## Ruddlesden-Popper Ca5Sn4O13, stress-free
r2SCAN+rVV10 results
remark: not checked against measurements
ΔE with respect to 4 CaSnO3 in the perovskite structure + 1 CaO in the rock-salt structure: 169.1 meV per formula unit